DFT results

1. orthorhombic Ge6Nb2Ti (C222, no. 21), neutral vacancy on the Ge sublattice (next to 5 Ge, 4 Nb and 1 Ti), 36 atoms/cell: PBEsol electronic DOS in a window of about ±0.4 eV centered on the Fermi energy 0.398 states/eV per atom